[SevenNet-l3i5 (machine-learned potential)] GaPbIO6 (P312): ΔHf = -1.0 eV per atom
[r2SCAN+SOC] Cu1 Ga2 Pt4 Y1 (P4/mmm, #123), cell parameters taken from YRh4CuGa2: near-Fermi-level density of states (DOS, window half-width ≈ 0.2 eV) = 0.518 states/eV per atom
[GGA-PBEsol] potassium nitrite (KNO2) (C2, #5): ΔHf = -1.0 eV per atom; vs experimental value: KNO2 (rhombic): formation enthalpy = -88.39 kcal/mol (298 K)
[r²SCAN] Al4 Co1 (I4/mmm, #139): elastic tensor component C33 = 160.9 GPa, elastic tensor component C44 = 60.45 GPa, Voigt-Reuss-Hill Poisson ratio ν_VRH = 0.283, longitudinal acoustic velocity (polycrystalline average) = 7.040 km s⁻¹, S-wave velocity of the polycrystalline material = 3.871 km s⁻¹, Debye characteristic temperature from elastic data = 531.5 K
[GGA-PBEsol] gold(II) sulfate (AuSO4) (I-4, #82): lowest zone-center optical phonon frequency (negative if imaginary) = -40.81 cm⁻¹
[GGA-PBEsol] TaPd2Al (P4/mmm): ΔHf = -0.6 eV per atom
[PET-OMat-S (machine-learned potential)] Cu1 Hf1 Zr2 (P4/mmm, #123), under biaxial strain of +1.6% in the (001) plane: E(ε) − E(0) = 4.541 meV/atom, mean in-plane normal stress in the tension-positive convention = 2.247 GPa
[MS1] Nb1 Ni2 (Immm, #71), under biaxial strain of +1.2% in the (001) plane: near-Fermi-level density of states (DOS, window half-width ≈ 0.2 eV) = 0.693 states/eV per atom, average Fermi velocity = 3.687 10⁵ m/s, E(ε) − E(0) = 3.712 meV/atom, mean in-plane normal stress in the tension-positive convention = 4.137 GPa
[DD-RSH-CAM] Al5As4Sb (I-4m2), +0.5% uniaxial strain along [001]: calculated band-gap energy = 1.8 eV
[DSH] aluminum arsenide (AlAs), +2% (111) biaxial strain, out-of-plane dimension fixed: calculated band-gap energy = 2.3 eV; vs experimental value: unstrained AlAs (F-43m): band gap = 2.16 eV (approximate)
[r²SCAN] Ba1 Mg2 Zn1 (R3m, #160): volume = 31 Å^3/atom
[r²SCAN] Cu3Zn (I4/mmm): lattice parameter a = 3.633 Å, lattice parameter c = 7.218 Å, ρ = 8.924 g/cm^3, average nearest-neighbor distance = 2.561 Å
[MACE-MPA-0+D3(BJ) (machine-learned potential)] Cl4 S1 Se3 Y4 (Fmm2, #42): bulk modulus K = 27 GPa
[HSE] B6Si (R-3m): highest phonon frequency at q = 0 for the cell used in the calculation = 1015 cm⁻¹
[rMS-RPBEl] Au2 In3 Ir1 (P4/mmm, #123): ΔHf = -0.1 eV per atom
[SevenNet-0 (machine-learned potential)] Al1 Ni1 Zn1 (P4_2/mmc, #131): ΔHf = -0.4 eV per atom
[PBEsol+DMFT] B2 Li1 Ru2 (P4/mbm, #127): largest long-lived d-shell local moment in the paramagnetic state = 0.138 μB, largest instantaneous d-electron local moment = 1.479 μB, ratio of the quasiparticle effective mass to the band mass = 1.194
[HSE] N3 V4 (I4/mmm, #139), cell parameters taken from Nb4N3: near-Fermi-level density of states (DOS, window half-width ≈ 0.2 eV) = 0.617 states/eV per atom
[HSE] Ag1 Zn1 Zr6 (Pm-3, #200): ΔHf = 0.0 eV per atom
[r²SCAN] Al1 Cu1 N1 (P4/nmm, #129), at p = 12 GPa: near-Fermi-level density of states (DOS, window half-width ≈ 0.2 eV) = 0.086 states/eV per atom
[r²SCAN] ScInN2 (C2/m), -1.2% uniaxial strain along [001]: lattice parameter a = 10.79 Å, length of lattice vector b = 3.263 Å, lattice parameter c = 5.537 Å, ρ = 6.486 g/cm^3, average nearest-neighbor distance = 2.262 Å, shortest bond length from N to its first coordination sphere = 2.249 Å
[r²SCAN] As2 Ba2 Mn1 O2 Zn2 (I4/mmm, #139), under biaxial strain of -1% in the (001) plane: lowest zone-center optical phonon frequency (negative if imaginary) = 63.54 cm⁻¹
[MACE-MPA-0 (machine-learned potential)] RbNaMg2As2 (P4mm): volume = 28 Å^3/atom
[rVV10] As1 Ba2 O1 S5 Sc1 (I4mm, #107): near-Fermi-level density of states (DOS, window half-width ≈ 0.4 eV) = 0.491 states/eV per atom